Calculated properties

Crystal & System & Functional & Remark & Reactive adsorption energy relative to the gas-phase molecule (negative = exothermic) [eV] \\
\hline
CF$_2$ adsorbed on an α-cristobalite SiO$_2$(101) slab carrying 4.9 NH$_2$ per nm² & coverage 0.61 per nm², reacted: CH2NF2 (with NH2 from the surface, on Si) & ωB97M-V//r2SCAN+rVV10 & not checked against measurements; the surface is metastable, as it has a lower form; other products may be lower & -1.83 \\
SiH(NMe2)3 adsorbed on fluorinated rutile TiO2(110), with 5.2 terminal F and 5.2 bridging F per nm² & coverage 0.87 per nm², reacted: SiC6H19N3F (with F from the surface, unbound), 1 Si-H bond opened and 1 N-H bond formed & r2SCAN+rVV10 & not checked against measurements; electrons probably enter the slab's conduction band, so it's sensitive to the cell and method; depends on the slab's thickness; the surface is metastable, as it has a lower form; other products may be lower & -3.38 \\
NF$_3$ on hydroxylated monoclinic HfO$_2$(001) with 7.6 bridging OH per nm² & coverage 0.95 per nm², reacted: split into NO (with O from the surface, on O) and 3 × F (on Hf), 3 F-N bonds opened & HSE06-D3//r2SCAN+rVV10 & not checked against measurements; other products may be lower & -5.44 \\
ZnEt2 adsorbed on bare rutile GeO2(110) & coverage 0.93 per nm², reacted: split into ZnC2H5 (on O) and C2H5 (on Ge), 1 Zn-C bond opened & r2SCAN+rVV10 & not checked against measurements; depends on the slab's thickness; other products may be lower & -2.88 \\
SiMe3Cl adsorbed on hydroxylated α-Al2O3(1-102), with 4.1 terminal OH and 4.1 bridging OH per nm² & coverage 0.82 per nm², reacted: split into SiC3H9 (on O) and Cl (on Al), 1 Si-Cl bond opened & rev-vdW-DF2//r2SCAN+rVV10 & not checked against measurements; other products may be lower & -1.51 \\
SiMe4 adsorbed on bare β-Si3N4(0001) & coverage 0.67 per nm², reacted: split into SiC4H9 (on Si) and 3 × H (on N), 3 C-H bonds opened & RPBE-D3//r2SCAN+rVV10 & not checked against measurements; the surface is metastable, as it has a lower form; other products may be lower & -6.86 \\
Ta(NtBu)(NEt2)3 adsorbed on hydroxylated β-Ga2O3(010), with 5.8 terminal OH and 5.8 bridging OH per nm² & coverage 0.49 per nm², reacted: TaC16H40N4 (with H from the surface, on O) & RPBE-D3//r2SCAN+rVV10 & not checked against measurements; other products may be lower & -1.84 \\
MoCl$_5$ on bare TiN(111) (Ti termination) & coverage 1.08 per nm², reacted: split into MoCl (on Ti) and 4 × Cl (on Ti), 4 Mo-Cl bonds opened & rev-vdW-DF2 & the same calculation in r2SCAN+rVV10 missed its lab check; other products may be lower & -12.12 \\
NF3 adsorbed on bare In0.5Ga0.5As(110) & coverage 0.69 per nm², reacted: split into NF2 (on As) and F (on Ga and In), 1 F-N bond opened & HSE06-D3//r2SCAN+rVV10 & the same calculation in r2SCAN+rVV10 missed its lab check; the alloy is an ordered stand-in; other products may be lower & -2.06 \\
Cl$_2$ on unpassivated AlN(10$\bar{1}$0) & coverage 1.08 per nm², reacted: split into Cl (on Al) and Cl (on N), 1 Cl-Cl bond opened & r2SCAN+rVV10 & not checked against measurements; other products may be lower & -3.77 \\
MoF$_6$ on unpassivated, bare Al(111) & coverage 0.91 per nm², reacted: split into MoF4 (on Al) and 2 × F (on Al), 2 Mo-F bonds opened & vdW-DF2 & the same calculation in r2SCAN+rVV10 missed its lab check; the product may have another structure in this method; other products may be lower & -4.98 \\
acetic acid adsorbed on fluorinated bixbyite Y2O3(111), with 9.3 F per nm² & coverage 0.52 per nm², reacted: split into C2H3O2 (on Y) and H (on O), 1 O-H bond opened & RPBE-D3//r2SCAN+rVV10 & not checked against measurements; one of several forms of this termination; other products may be lower & -1.05 \\
GeCl$_4$ adsorbed on the clean m-ZrO$_2$($\bar{1}$11) surface & coverage 0.75 per nm², reacted: split into GeCl3 (on O and Zr) and Cl (on Zr), 1 Ge-Cl bond opened & HSE06-D3//r2SCAN+rVV10 & not checked against measurements; other products may be lower & -2.68 \\
SiH$_3$(NiPr$_2$) on the clean wurtzite ZnO(10$\bar{1}$0) surface & coverage 0.75 per nm², reacted: split into SiC6H16N (on O and Zn) and H (on Zn), 1 Si-H bond opened & HSE06-D3//r2SCAN+rVV10 & not checked against measurements; other products may be lower & -2.56 \\
SF$_6$ on unpassivated GaAs(110) & coverage 0.74 per nm², reacted: split into SF3 (unbound) and 3 × F (on Ga), 3 S-F bonds opened & r2SCAN+rVV10 & this method missed its lab check; other products may be lower & -2.50 \\
GaMe3 adsorbed on bare Ge(111), with adatoms and rest atoms (2×2) & coverage 0.60 per nm², reacted: split into GaC2H6 (on Ge) and CH3 (on Ge), 1 Ga-C bond opened & ωB97M-V//r2SCAN+rVV10 & the same calculation in r2SCAN+rVV10 missed its lab check; other products may be lower & -2.03 \\
atomic N adsorbed on GaN(0001), with three Cl for every four top Ga atoms & coverage 0.95 per nm², reacted: NCl (with Cl from the surface, on Ga) & HSE06-D3//r2SCAN+rVV10 & not checked against measurements; the slab has an unscreened polarization field; other products may be lower & -1.72 \\
SiH$_3$(NiPr$_2$) on unpassivated, bare Pd(111) & coverage 0.95 per nm², reacted: split into SiC6H14N (on Pd) and 3 × H (on Pd), 3 Si-H bonds opened & rev-vdW-DF2 & the same calculation in r2SCAN+rVV10 missed its lab check; other products may be lower & -4.26 \\
H$_2$O$_2$ on unpassivated, bare Ta(110) & coverage 0.81 per nm², reacted: split into 2 × OH (on Ta), 1 O-O bond opened & RPBE & the same calculation in r2SCAN+rVV10 missed its lab check & -6.63 \\